| Compound | Symmetry | System | Method | Remark | Result |
|---|---|---|---|---|---|
| m-HfO₂ | - | Ni interstitial (Niᵢ), charge -1, spin 1/2, about C1 symmetry, nucleus: O with 4 Hf at 2.10 to 2.26 Å and 1 Ni at 2.14 Å, 2.14 Å from the atom with the most spin | DD-PBE0 on HSE06 geometries | this charge is never the stable one | isotropic hyperfine interaction with the oxygen-17 nucleus -58.0 MHz; anisotropic ¹⁷O hyperfine coupling constant b (A∥ = a + 2b) -10.6 MHz; eQV_zz/h at the ¹⁷O nucleus 1.53 MHz; spin density integrated over the atom's Voronoi cell 0.069 electrons |
| theta-Al₂O₃ | No. 12 | Al monovacancy (V(Al)), charge +1, spin 1, on the Al site with 4 O at a mean 1.77 Å, about C1 symmetry, nucleus: O with 1 O at 1.32 Å and 1 Al at 2.07 Å, 6.5 Å from the atom with the most spin | r²SCAN on HSE06 geometries | the state is in doubt; in a test radical the isotropic part was over 25% off the all-electron value | isotropic hyperfine interaction with the oxygen-17 nucleus -40.2 MHz; anisotropic ¹⁷O hyperfine coupling constant b (A∥ = a + 2b) -48.5 MHz |
| α-quartz SiO₂ | - | B substituting for Si adjacent to Mg substituting for Si (B(Si)–Mg(Si)), charge -2, spin 1/2, about C1 symmetry, nucleus: O with 1 B at 1.45 Å and 1 Si at 1.59 Å, 2.3 Å from the atom with the most spin | HSE06 hybrid DFT | - | isotropic hyperfine interaction with the oxygen-17 nucleus -17.6 MHz; anisotropic ¹⁷O hyperfine coupling constant b (A∥ = a + 2b) -10.1 MHz; eQV_zz/h at the ¹⁷O nucleus -5.81 MHz; EFG asymmetry parameter η 0.05; spin density integrated over the atom's Voronoi cell 0.054 electrons; s contribution to the site's PAW-sphere spin magnetisation 0.003 electrons |